* Ti2CF2 (P-3m1), sheet, 3 layers: HSE06+D3(BJ) DOS within ~0.2 eV of EF 0.277 states/eV per atom
* Fe7V6 (#166), (10-11) slab, film thickness 3.9 Å: DFT (PBEsol) (remark: doubtful) DOS within ~0.2 eV of EF 1.300 states/eV per atom, spin polarisation in the vicinity of the Fermi level -6.03 %, maximum site-projected spin moment 2.561 Bohr magnetons
* AgAl5TiW2 (#42), (010) slab, film thickness 13.5 Å: SG4 DOS within ~0.2 eV of EF 0.701 states/eV per atom
* Ca2Y2Au3 (R-3m), (10-11) surface, 8.5 Å film: r2SCAN meta-GGA DOS within ~0.2 eV of EF 0.664 states/eV per atom
* CuMgNiY (#216), (110) slab, film thickness 11.4 Å: r2SCAN meta-GGA DOS within ~0.2 eV of EF 0.699 states/eV per atom
* Y4CS3 (I4/mmm): HSE06 hybrid DFT DOS within ~0.2 eV of EF 0.261 states/eV per atom
* NbPd8, (100)-cut slab, t_film ≈ 8 Å, surface ∥ parent {110}_cubic: r2SCAN meta-GGA DOS within ~0.2 eV of EF 0.990 states/eV per atom
* PdPt2Ta (#59), (100) slab, film thickness 13.6 Å: DFT-LDA DOS within ~0.2 eV of EF 0.450 states/eV per atom
* IrSi3Tb (#107): HSE12 DOS within ~0.2 eV of EF 0.200 states/eV per atom, spin polarisation in the vicinity of the Fermi level 6.05 %, maximum site-projected spin moment 6.051 Bohr magnetons
* Rh5NiIn6 (P2/m), (001) surface, 20.5 Å film: HSEsol DOS within ~0.2 eV of EF 0.318 states/eV per atom
* NNi6Zn2 (#225), (111) slab, film thickness 12.5 Å: HSE06 hybrid DFT DOS within ~0.2 eV of EF 0.287 states/eV per atom
* Sc2Cu2Zn3 (C2/m), (100) surface, 8.3 Å film: HSE12s DOS within ~0.2 eV of EF 0.541 states/eV per atom
* Pt2Al3 (P-3m1), (11-20) surface, 6.3 Å film: r2SCAN meta-GGA (remark: doubtful) DOS within ~0.2 eV of EF 0.293 states/eV per atom
* Ag3Au2 (#71), (001) slab, film thickness 14.3 Å: v2-sregTM DOS within ~0.2 eV of EF 0.274 states/eV per atom
* Mo2Ti3 (#166), (0001) slab, film thickness 9.1 Å: HSE06 hybrid DFT DOS within ~0.2 eV of EF 0.982 states/eV per atom
* HfNiSi3 (#65), (100) slab, film thickness 7.7 Å: DFT (PBEsol) DOS within ~0.2 eV of EF 0.371 states/eV per atom
* Au3Cu2Ge (#123), (110) slab, film thickness 4.4 Å: DFT (PBEsol) (remark: doubtful) DOS within ~0.2 eV of EF 0.340 states/eV per atom
* Rh8Al (I4/mmm), (110) surface, 5.7 Å film: r2SCAN+D3(BJ) DOS within ~0.2 eV of EF 1.380 states/eV per atom
* Ca3Pd2In3Ge (P-62m), (10-10) surface, 13.1 Å film: HSE12s DOS within ~0.2 eV of EF 0.334 states/eV per atom
* CoFe6, (11-20)-cut slab, t_film ≈ 10 Å, surface ∥ parent {321}_cubic: DFT (PBEsol) DOS within ~0.2 eV of EF 0.974 states/eV per atom, spin polarisation in the vicinity of the Fermi level -6.86 %, maximum site-projected spin moment 2.746 Bohr magnetons
* Ag2GaSiSr (#107): rev-vdW-DF2 DOS within ~0.2 eV of EF 0.380 states/eV per atom
* Pd3Sc2Y (#123), (101) slab, film thickness 9.4 Å: vdW-DF3-opt2 DOS within ~0.2 eV of EF 0.701 states/eV per atom
* Ag3Au4 (#71), (001) slab, film thickness 10.0 Å: r2SCAN meta-GGA DOS within ~0.2 eV of EF 0.265 states/eV per atom
* C4Ta2WZr (#119), (100) slab, film thickness 6.7 Å: DFT (PBEsol) DOS within ~0.2 eV of EF 0.413 states/eV per atom
* SrIrNiSb2, (100) film, about 11 Å thick (on the ordered crystal's own axes), with Rh for the outermost Ir: DFT (PBEsol) DOS within ~0.2 eV of EF 0.655 states/eV per atom
* AgTi, (101)-cut slab, ≈14 Å thick, Ag → Cd substitution at the outermost Ag sites: r2SCAN meta-GGA DOS within ~0.2 eV of EF 0.621 states/eV per atom
* MgTaTi (#129), (110) slab, film thickness 4.6 Å: r2SCAN meta-GGA DOS within ~0.2 eV of EF 1.545 states/eV per atom
* Ti3Ta2Ru4Co (P4mm), (110) surface, 6.4 Å film: DFT-LDA DOS within ~0.2 eV of EF 0.817 states/eV per atom
* TaNb2 (I4/mmm), (001) surface, 4.9 Å film: HSE06 hybrid DFT DOS within ~0.2 eV of EF 0.633 states/eV per atom
* HfInSe2 (R3m): r2SCAN meta-GGA DOS within ~0.2 eV of EF 0.391 states/eV per atom, average Fermi velocity 5.267 10⁵ m/s
* AlPt8 (#139), (100) slab, film thickness 8.3 Å: SG4 DOS within ~0.2 eV of EF 1.258 states/eV per atom
* LaCu2P2, (10-11) film, about 12 Å thick (on the ordered crystal's own axes), with Gd for the outermost La: HSE06 hybrid DFT DOS within ~0.2 eV of EF 0.391 states/eV per atom, spin polarisation in the vicinity of the Fermi level -0.53 %, maximum site-projected spin moment 7.075 Bohr magnetons